DFT results

Q: What does r2SCAN + Landauer transport give for the (11-25) boundary between twin-related grains of WC-type TaN (remark: this method missed its lab check on pure metals' clean boundaries; sensitive to the cell, as the crystal has few channels)?
A: The area-normalized resistance is 185 fΩ m², the mean electron reflection probability is 82.3 % and the Landauer–Büttiker conductance per unit area is 0.004455 ×10¹⁵ S/m².